Computed values

CrLiO4Si (space group P4122, No. 91) | r2SCAN+U | largest local moment: 2.39 μ_B | saturation magnetic polarisation J_s: 0.00 T | energy of the lowest non-ferromagnetic order relative to the ferromagnetic state: -38 meV per magnetic atom
Ti2C (space group R-3m), (10-17) surface | r2SCAN | surface energy: 2.16 J/m^2